Computed values

Zn2AsI (I-42d)
functional: DFT (r2SCAN)
density ρ: 5.05 g/cm^3
formation energy ΔEcp relative to the most competing phases: -3 meV/atom
cohesive energy (E_coh): 2.17 eV per atom

CuLi2O4V (Pmn21)
functional: DFT (r2SCAN)
density ρ: 3.70 g/cm^3
formation energy ΔEcp relative to the most competing phases: 13 meV/atom
cohesive energy (E_coh): 5.03 eV per atom